First-principles data

crystal; space group; case; method; result; experimental value
stannite copper cadmium tin sulfide; I-42m; under uniaxial strain of -1.2% in the [001] direction; PBE0; "theoretical minimum vertical band gap 1.835 eV; E(ε) − E(0) 0.416 meV atom⁻¹; uniaxial stress (+ tensile, − compressive) -0.507 GPa"; unstrained Cu2CdSnS4 (tetragonal, I-42m): band gap = 1.4 eV
RhNiMo2; Pmm2; -; PBEsol; "electronic DOS in a window of about ±0.2 eV centered on the Fermi energy 0.761 states/eV per atom; Fermi-surface average of v_F 3.989 10⁵ m/s; G_VRH 126.2 GPa; polycrystalline Young's modulus (Hill) 329.2 GPa; polarization-averaged intraband plasma energy 5.564 eV; orientation-averaged ρλ product 7.897 10⁻¹⁶ Ω m²"; -